Formula  Space group  Case  Method  Remark  Result
cubic Au  #225  freestanding NW (wire axis ∥ [111], D = 1.31 nm), 55 atoms per unit cell, T = 300 K, transport along the wire axis  RPBE on rescaled r2SCAN geometries  not checked against measurements  ballistic conductance G with a rigid -0.2 eV shift of the Fermi level 6.68 G₀; ballistic conductance G with a rigid -0.1 eV shift of the Fermi level 7.38 G₀; ballistic conductance G with a rigid +0.1 eV shift of the Fermi level 12.4 G₀; ballistic conductance G with a rigid +0.2 eV shift of the Fermi level 10.8 G₀
hexagonal Os  #194  freestanding NW (wire axis ∥ [10$\bar{1}$0], D = 1.65 nm), 72 atoms per unit cell, T = 300 K, transport along the wire axis  RPBE on rescaled r2SCAN geometries  not checked against measurements; the k-mesh may miscount a channel  G$_{ball}$ 12.7 G₀; Sharvin conductance per unit area 0.454 ×10¹⁵ S/m²; per-area ballistic conductance ratio (G/A)/(G/A)_bulk 0.406; fraction of bulk conductivity at the same constant scattering time 0.0946
orthorhombic Ru$_2$Si  #62  freestanding NW (wire axis ∥ [001], D = 0.45 nm), 9 atoms per unit cell, composition Ru$_6$Si$_3$, T = 300 K, transport along the wire axis  RPBE on rescaled r2SCAN geometries  not checked against measurements; partly reconstructed from the ideal cut  G$_{ball}$ 1.06 G₀; Sharvin conductance per unit area 0.508 ×10¹⁵ S/m²; per-area ballistic conductance ratio (G/A)/(G/A)_bulk 0.953; fraction of bulk conductivity at the same constant scattering time 0.961; ratio of majority-spin to total ballistic conductance 54 %
Co  P63/mmc  free-standing 1.05 nm diameter [0001] nanowire, 33 atoms per repeat, 300 K, current along the wire  PBEsol  not checked against measurements; a lower magnetic state may have been missed; the k-mesh may miscount a channel  ballistic conductance G with a rigid -0.2 eV shift of the Fermi level 8.40 G₀; ballistic conductance G with a rigid -0.1 eV shift of the Fermi level 9.41 G₀; ballistic conductance G with a rigid +0.1 eV shift of the Fermi level 9.47 G₀; ballistic conductance G with a rigid +0.2 eV shift of the Fermi level 9.71 G₀
cubic RuAl  #221  freestanding NW (wire axis ∥ [100], D = 1.17 nm), 24 atoms per unit cell, composition Al$_{12}$Ru$_{12}$, T = 300 K, transport along the wire axis  PBEsol + non-self-consistent spin-orbit coupling on rescaled r2SCAN geometries  not checked against measurements; functionals differ widely on its moments  ballistic conductance G with a rigid -0.2 eV shift of the Fermi level 15.1 G₀; ballistic conductance G with a rigid -0.1 eV shift of the Fermi level 14.3 G₀; ballistic conductance G with a rigid +0.1 eV shift of the Fermi level 13.1 G₀; ballistic conductance G with a rigid +0.2 eV shift of the Fermi level 10.5 G₀
cubic PtAl  #198  freestanding NW (wire axis ∥ [111], D = 1.18 nm), 64 atoms per unit cell, composition Al$_{32}$Pt$_{32}$, T = 300 K, transport along the wire axis  r2SCAN  not checked against measurements; the k-mesh may miscount a channel  ballistic conductance G with a rigid -0.2 eV shift of the Fermi level 2.91 G₀; ballistic conductance G with a rigid -0.1 eV shift of the Fermi level 2.97 G₀; ballistic conductance G with a rigid +0.1 eV shift of the Fermi level 2.51 G₀; ballistic conductance G with a rigid +0.2 eV shift of the Fermi level 2.50 G₀
cubic Al$_3$Sc  #221  freestanding NW (wire axis ∥ [111], D = 0.78 nm), 20 atoms per unit cell, composition Al$_{15}$Sc$_5$, T = 300 K, transport along the wire axis  PBEsol on rescaled r2SCAN geometries  not checked against measurements; run without spin, though it may be magnetic  ballistic conductance G with a rigid -0.2 eV shift of the Fermi level 2.39 G₀; ballistic conductance G with a rigid -0.1 eV shift of the Fermi level 1.53 G₀; ballistic conductance G with a rigid +0.1 eV shift of the Fermi level 1.84 G₀; ballistic conductance G with a rigid +0.2 eV shift of the Fermi level 1.36 G₀
hexagonal Ru  #194  freestanding NW (wire axis ∥ [2$\bar{1}$$\bar{1}$0], D = 0.62 nm), 6 atoms per unit cell, T = 300 K, transport along the wire axis  PBEsol on rescaled r2SCAN geometries  not checked against measurements; functionals differ widely on its moments  G$_{ball}$ 5.22 G₀; Sharvin conductance per unit area 1.36 ×10¹⁵ S/m²; per-area ballistic conductance ratio (G/A)/(G/A)_bulk 0.927; fraction of bulk conductivity at the same constant scattering time 0.368; ratio of majority-spin to total ballistic conductance 40 %
TiN  Fm-3m  free-standing 1.19 nm diameter [100] nanowire, 50 atoms per repeat, as Ti25N25, 300 K, current along the wire  PBEsol on rescaled r2SCAN geometries  not checked against measurements  G$_{ball}$ 16.8 G₀; Sharvin conductance per unit area 1.18 ×10¹⁵ S/m²; per-area ballistic conductance ratio (G/A)/(G/A)_bulk 1.04; fraction of bulk conductivity at the same constant scattering time 0.860
tetragonal NbP  #109  freestanding NW (wire axis ∥ [110], D = 0.93 nm), 20 atoms per unit cell, composition Nb$_{10}$P$_{10}$, T = 300 K, transport along the wire axis  r2SCAN  not checked against measurements; partly reconstructed from the ideal cut; magnetic here, unlike the bulk, perhaps spuriously; functionals differ widely on its moments; another spin state competes; the k-mesh may miscount a channel  G$_{ball}$ 4.30 G₀; Sharvin conductance per unit area 0.491 ×10¹⁵ S/m²; per-area ballistic conductance ratio (G/A)/(G/A)_bulk 7.43; fraction of bulk conductivity at the same constant scattering time 4.14; ratio of majority-spin to total ballistic conductance 59 %
cubic CoSi$_2$  #225  freestanding NW (wire axis ∥ [110], D = 0.46 nm), 5 atoms per unit cell, composition Co$_2$Si$_3$, T = 300 K, transport along the wire axis  RPBE on rescaled r2SCAN geometries  not checked against measurements; functionals differ widely on its moments  G$_{ball}$ 2.55 G₀; Sharvin conductance per unit area 1.16 ×10¹⁵ S/m²; per-area ballistic conductance ratio (G/A)/(G/A)_bulk 1.48; fraction of bulk conductivity at the same constant scattering time 1.19; ratio of majority-spin to total ballistic conductance 23 %
cubic Ag  #225  freestanding NW (wire axis ∥ [110], D = 1.32 nm), 23 atoms per unit cell, T = 300 K, transport along the wire axis  PBEsol on rescaled r2SCAN geometries  not checked against measurements  G$_{ball}$ 16.1 G₀; Sharvin conductance per unit area 0.932 ×10¹⁵ S/m²; per-area ballistic conductance ratio (G/A)/(G/A)_bulk 1.01; fraction of bulk conductivity at the same constant scattering time 0.886
cubic CoAl  #221  freestanding NW (wire axis ∥ [110], D = 0.85 nm), 20 atoms per unit cell, composition Al$_{10}$Co$_{10}$, T = 300 K, transport along the wire axis  r2SCAN on rescaled PBEsol geometries  not checked against measurements; very sensitive to the Fermi level  G$_{ball}$ 2.04 G₀; Sharvin conductance per unit area 0.281 ×10¹⁵ S/m²; per-area ballistic conductance ratio (G/A)/(G/A)_bulk 0.741; fraction of bulk conductivity at the same constant scattering time 0.505; ratio of majority-spin to total ballistic conductance 66 %
orthorhombic TiSi$_2$  #70  freestanding NW (wire axis ∥ [010], D = 0.95 nm), a < b < c setting, 42 atoms per wire unit cell, composition Ti$_{14}$Si$_{28}$, T = 300 K, transport along the wire axis  r2SCAN  not checked against measurements; partly reconstructed from the ideal cut  G$_{ball}$ 3.33 G₀; Sharvin conductance per unit area 0.362 ×10¹⁵ S/m²; per-area ballistic conductance ratio (G/A)/(G/A)_bulk 0.609; fraction of bulk conductivity at the same constant scattering time 0.219
Al3Ti  I4/mmm  free-standing 0.61 nm diameter [001] nanowire, D022 structure, 16 atoms per repeat, as Al12Ti4, 300 K, current along the wire  RPBE on rescaled r2SCAN geometries  not checked against measurements; partly reconstructed from the ideal cut  G$_{ball}$ 1.19 G₀; Sharvin conductance per unit area 0.306 ×10¹⁵ S/m²; per-area ballistic conductance ratio (G/A)/(G/A)_bulk 0.626; fraction of bulk conductivity at the same constant scattering time 0.421; ratio of majority-spin to total ballistic conductance 45 %
WSi2  I4/mmm  free-standing 1.65 nm diameter [100] nanowire, 51 atoms per repeat, as W17Si34, 300 K, current along the wire  PBEsol on rescaled r2SCAN geometries  not checked against measurements; functionals differ widely on its moments; the k-mesh may miscount a channel  G$_{ball}$ 9.37 G₀; Sharvin conductance per unit area 0.342 ×10¹⁵ S/m²; per-area ballistic conductance ratio (G/A)/(G/A)_bulk 2.52; fraction of bulk conductivity at the same constant scattering time 0.749
MoSi2  I4/mmm  free-standing 0.46 nm diameter [100] nanowire, 4 atoms per repeat, as Mo2Si2, 300 K, current along the wire  r2SCAN  not checked against measurements; magnetic here, unlike the bulk, perhaps spuriously; functionals differ widely on its moments; another spin state competes  ballistic conductance G with a rigid -0.2 eV shift of the Fermi level 3.04 G₀; ballistic conductance G with a rigid -0.1 eV shift of the Fermi level 2.04 G₀; ballistic conductance G with a rigid +0.1 eV shift of the Fermi level 1.84 G₀; ballistic conductance G with a rigid +0.2 eV shift of the Fermi level 2.00 G₀
cubic RhAl  #221  freestanding NW (wire axis ∥ [110], D = 0.8 nm), 16 atoms per unit cell, composition Al$_8$Rh$_8$, T = 300 K, transport along the wire axis  PBEsol on rescaled r2SCAN geometries  not checked against measurements; very sensitive to the Fermi level  G$_{ball}$ 3.39 G₀; Sharvin conductance per unit area 0.526 ×10¹⁵ S/m²; per-area ballistic conductance ratio (G/A)/(G/A)_bulk 1.24; fraction of bulk conductivity at the same constant scattering time 0.936
cubic NiAl  #221  freestanding NW (wire axis ∥ [111], D = 1.27 nm), 54 atoms per unit cell, composition Al$_{27}$Ni$_{27}$, T = 300 K, transport along the wire axis  PBEsol on rescaled r2SCAN geometries  not checked against measurements  ballistic conductance G with a rigid -0.2 eV shift of the Fermi level 12.7 G₀; ballistic conductance G with a rigid -0.1 eV shift of the Fermi level 12.0 G₀; ballistic conductance G with a rigid +0.1 eV shift of the Fermi level 15.6 G₀; ballistic conductance G with a rigid +0.2 eV shift of the Fermi level 15.2 G₀
cubic W  #229  freestanding NW (wire axis ∥ [100], D = 0.62 nm), 6 atoms per unit cell, T = 300 K, transport along the wire axis  PBEsol on rescaled r2SCAN geometries  not checked against measurements; very sensitive to the Fermi level  G$_{ball}$ 5.25 G₀; Sharvin conductance per unit area 1.36 ×10¹⁵ S/m²; per-area ballistic conductance ratio (G/A)/(G/A)_bulk 1.37; fraction of bulk conductivity at the same constant scattering time 0.686
tetragonal NbAs  #109  freestanding NW (wire axis ∥ [100], D = 1.25 nm), 24 atoms per unit cell, composition Nb$_{12}$As$_{12}$, T = 300 K, transport along the wire axis  PBEsol on rescaled r2SCAN geometries  not checked against measurements; partly reconstructed from the ideal cut; functionals differ widely on its moments; its moments gain little, and may vanish with more k-points  ballistic conductance G with a rigid -0.2 eV shift of the Fermi level 4.54 G₀; ballistic conductance G with a rigid -0.1 eV shift of the Fermi level 2.80 G₀; ballistic conductance G with a rigid +0.1 eV shift of the Fermi level 2.68 G₀; ballistic conductance G with a rigid +0.2 eV shift of the Fermi level 2.75 G₀
cubic IrAl  #221  freestanding NW (wire axis ∥ [100], D = 0.83 nm), 12 atoms per unit cell, composition Al$_6$Ir$_6$, T = 300 K, transport along the wire axis  RPBE on rescaled r2SCAN geometries  not checked against measurements  G$_{ball}$ 6.93 G₀; Sharvin conductance per unit area 0.974 ×10¹⁵ S/m²; per-area ballistic conductance ratio (G/A)/(G/A)_bulk 2.82; fraction of bulk conductivity at the same constant scattering time 2.38
cubic Nb  #229  freestanding NW (wire axis ∥ [111], D = 0.75 nm), 7 atoms per unit cell, T = 300 K, transport along the wire axis  RPBE on rescaled r2SCAN geometries  not checked against measurements  G$_{ball}$ 8.92 G₀; Sharvin conductance per unit area 1.53 ×10¹⁵ S/m²; per-area ballistic conductance ratio (G/A)/(G/A)_bulk 0.835; fraction of bulk conductivity at the same constant scattering time 0.771; ratio of majority-spin to total ballistic conductance 50 %
cubic Cu  #225  freestanding NW (wire axis ∥ [111], D = 0.57 nm), 14 atoms per unit cell, T = 300 K, transport along the wire axis  r2SCAN  not checked against measurements  G$_{ball}$ 2.42 G₀; Sharvin conductance per unit area 0.725 ×10¹⁵ S/m²; per-area ballistic conductance ratio (G/A)/(G/A)_bulk 0.648; fraction of bulk conductivity at the same constant scattering time 0.331
cubic Ir  #225  freestanding NW (wire axis ∥ [110], D = 0.45 nm), 3 atoms per unit cell, T = 300 K, transport along the wire axis  RPBE on rescaled r2SCAN geometries  not checked against measurements; the relaxation wasn't fully converged; functionals differ widely on its moments  G$_{ball}$ 4.34 G₀; Sharvin conductance per unit area 2.10 ×10¹⁵ S/m²; per-area ballistic conductance ratio (G/A)/(G/A)_bulk 1.05; fraction of bulk conductivity at the same constant scattering time 0.513; ratio of majority-spin to total ballistic conductance 72 %
PtSi  Pnma  free-standing 0.76 nm diameter [001] nanowire, 18 atoms per repeat, as Pt9Si9, 300 K, current along the wire  r2SCAN  not checked against measurements; partly reconstructed from the ideal cut; gapped, so only thermal carriers conduct and the value is very unsure  G$_{ball}$ 0.710 G₀; Sharvin conductance per unit area 0.120 ×10¹⁵ S/m²; per-area ballistic conductance ratio (G/A)/(G/A)_bulk 0.308; fraction of bulk conductivity at the same constant scattering time 0.173
RhSi  P213  free-standing 0.59 nm diameter [100] nanowire, 10 atoms per repeat, as Rh5Si5, 300 K, current along the wire  r2SCAN  not checked against measurements; partly reconstructed from the ideal cut  G$_{ball}$ 1.00 G₀; Sharvin conductance per unit area 0.283 ×10¹⁵ S/m²; per-area ballistic conductance ratio (G/A)/(G/A)_bulk 2.95; fraction of bulk conductivity at the same constant scattering time 6.45
cubic RuSi  #221  freestanding NW (wire axis ∥ [110], D = 0.55 nm), 8 atoms per unit cell, composition Ru$_4$Si$_4$, T = 300 K, transport along the wire axis  r2SCAN  not checked against measurements; magnetic here, unlike the bulk, perhaps spuriously  G$_{ball}$ 2.69 G₀; Sharvin conductance per unit area 0.868 ×10¹⁵ S/m²; per-area ballistic conductance ratio (G/A)/(G/A)_bulk 2.02; fraction of bulk conductivity at the same constant scattering time 0.938; ratio of majority-spin to total ballistic conductance 30 %
orthorhombic IrSi  #62  freestanding NW (wire axis ∥ [100], D = 0.62 nm), 12 atoms per unit cell, composition Ir$_6$Si$_6$, T = 300 K, transport along the wire axis  RPBE on rescaled r2SCAN geometries  not checked against measurements; functionals differ widely on its moments  ballistic conductance G with a rigid -0.2 eV shift of the Fermi level 2.58 G₀; ballistic conductance G with a rigid -0.1 eV shift of the Fermi level 3.22 G₀; ballistic conductance G with a rigid +0.1 eV shift of the Fermi level 2.26 G₀; ballistic conductance G with a rigid +0.2 eV shift of the Fermi level 1.94 G₀
cubic Mo$_3$Al  #223  freestanding NW (wire axis ∥ [111], D = 0.6 nm), 16 atoms per unit cell, composition Al$_4$Mo$_{12}$, T = 300 K, transport along the wire axis  r2SCAN  not checked against measurements; magnetic here, unlike the bulk, perhaps spuriously; functionals differ widely on its moments; its moments gain little, and may vanish with more k-points  ballistic conductance G with a rigid -0.2 eV shift of the Fermi level 1.36 G₀; ballistic conductance G with a rigid -0.1 eV shift of the Fermi level 0.581 G₀; ballistic conductance G with a rigid +0.1 eV shift of the Fermi level 0.653 G₀; ballistic conductance G with a rigid +0.2 eV shift of the Fermi level 0.802 G₀
WC  P-6m2  free-standing 1.54 nm diameter [2-1-10] nanowire, 52 atoms per repeat, as W26C26, 300 K, current along the wire  PBEsol on rescaled r2SCAN geometries  not checked against measurements; functionals differ widely on its moments; its moments gain little, and may vanish with more k-points; the k-mesh may miscount a channel  G$_{ball}$ 11.6 G₀; Sharvin conductance per unit area 0.488 ×10¹⁵ S/m²; per-area ballistic conductance ratio (G/A)/(G/A)_bulk 1.61; fraction of bulk conductivity at the same constant scattering time 1.27
Pt  Fm-3m  free-standing 0.44 nm diameter [100] nanowire, 4 atoms per repeat, 300 K, current along the wire  r2SCAN on rescaled PBEsol geometries  not checked against measurements  G$_{ball}$ 3.99 G₀; Sharvin conductance per unit area 1.99 ×10¹⁵ S/m²; per-area ballistic conductance ratio (G/A)/(G/A)_bulk 0.963; fraction of bulk conductivity at the same constant scattering time 0.832; ratio of majority-spin to total ballistic conductance 50 %